Simulation summary

| compound | symmetry | theory | remark | result |
|---|---|---|---|---|
| HfZrTi2Ta4Ge4 | Amm2 | r2SCAN meta-GGA | - | D(E) averaged from about 0.4 eV below to about 0.4 eV above EF 0.507 states/eV per atom; maximum zone-centre vibrational frequency of the computational cell 267.7 cm⁻¹ |
| Li3POSe3 | Cm | r2SCAN meta-GGA | without LO-TO splitting | highest phonon wavenumber at q = 0 (without LO–TO splitting) 911 cm⁻¹ |